First-principles data

GGA-PBEsol predicts that Mg4 Se5 Zn1 (space group R3m) has a softest optical mode frequency at q = 0 (negative if unstable) of 32.71 cm-1, an average high-frequency dielectric constant of 5.233, an average κL at 300 K of 10.56 W m⁻¹ K⁻¹, a phonon thermal conductivity perpendicular to the c-axis at 300 K of 11.64 W m⁻¹ K⁻¹, an isotopically pure lattice thermal conductivity κ_pure at 300 K, averaged over x, y and z of 11.14 W m⁻¹ K⁻¹ and a polarization-averaged long-wavelength refractive index of 2.288.

rVV10 gives F2 H1 La1 (space group R3m) a softest optical mode frequency at q = 0 (negative if unstable) of 178.4 cm-1.

PET-OMat-S (machine-learned potential) gives Co1 Ga3 Ni2 (space group P4/mmm) a softest optical mode frequency at q = 0 (negative if unstable) of 99.52 cm-1.

rVV10 gives Nb2O2IBr3 (space group P1) a softest optical mode frequency at q = 0 (negative if unstable) of 60.73 cm-1.

GGA-PBEsol predicts that monoclinic Cu₂SiS₃ (space group Cc) (uniaxial ε_[001] = +3.6%, ε⊥ = 0) has a softest optical mode frequency at q = 0 (negative if unstable) of 71.93 cm-1.

rVV10 gives S1 Sb2 Se1 Te1 (space group P2₁/m) a softest optical mode frequency at q = 0 (negative if unstable) of 29.04 cm-1.

PET-MAD-S 1.6 (machine-learned potential) gives Ag1 Na1 Te1 (space group F4̄3m) a softest optical mode frequency at q = 0 (negative if unstable) of 71.31 cm-1.

HSE gives GaAl3P3Sb (space group Cm) (at 2 GPa) a softest optical mode frequency at q = 0 (negative if unstable) of 62.82 cm-1.

HSE gives Ag2 Mg1 Sc3 (space group P4/mmm) (cell parameters taken from MgSc₃Pd₂) a softest optical mode frequency at q = 0 (negative if unstable) of 87.60 cm-1.

HSE predicts that Li4 S1 Se3 (space group P3m1) (+5.4% shear deformation between [0001] and [112̄0]) has a softest optical mode frequency at q = 0 (negative if unstable) of 12.45 cm-1.

r²SCAN predicts that Hg2 Mg1 Te3 (space group P3m1) has a softest optical mode frequency at q = 0 (negative if unstable) of 18.82 cm-1 and a phonon thermal conductivity perpendicular to the c-axis at 300 K of 1.632 W m⁻¹ K⁻¹.

r²SCAN gives Bi2 Fe2 O7 (space group C2/m) (remark: doubtful) a softest optical mode frequency at q = 0 (negative if unstable) of -53.39 cm-1.

GGA-PBEsol gives LaPt2Zn2 (space group P4/mmm) a softest optical mode frequency at q = 0 (negative if unstable) of 73.19 cm-1, an e-ph resistivity at 300 K (I ∥ ab) of 15.63 uOhm cm, a phonon resistivity ρph parallel to c at T = 300 K of 38.17 uOhm cm, an electron-phonon mass enhancement parameter λ of 0.485 and an electron mean free path at 300 K of 6.762 nm.

PET-MAD-S 1.6 (machine-learned potential) predicts that F8 Mg1 Sr1 Zn2 (space group Cmmm) has a softest optical mode frequency at q = 0 (negative if unstable) of -44.82 cm-1.

r²SCAN gives Cu1 Hg3 (space group I4/mmm) a softest optical mode frequency at q = 0 (negative if unstable) of -35.86 cm-1.

GGA-PBEsol gives Br4 Cu2 K1 Li1 (space group I222) a softest optical mode frequency at q = 0 (negative if unstable) of 27.09 cm-1, an average high-frequency dielectric constant of 3.808 and a polarization-averaged long-wavelength refractive index of 1.951.